Formula; Case; Method; Remark; Core-level Cl 2p3/2 binding-energy shift (relative to Cl bonded to Si in gaseous SiMeCl3) [eV]; Initial-state part of the Cl 2p3/2 shift (relative to Cl bonded to Si in gaseous SiMeCl3) [eV]; Final-state (screening) part of the Cl 2p3/2 shift (relative to Cl bonded to Si in gaseous SiMeCl3) [eV]
surface-hydroxylated m-HfO2(-111) (2.3 OH_t and 2.3 OH_br per nm²); "Cl atom (bonded to Si, and to Hf of the surface; Cl-Si 2.14 Å, Cl-surface Hf 2.96 Å) of intact adsorbed SiMeCl3, adsorbed at an areal density of 0.76/nm²"; r2SCAN ΔSCF on r2SCAN+rVV10 geometries; "not checked against measurements; at best metastable, as a reacted form is lower"; -1.34; 0.08; -1.42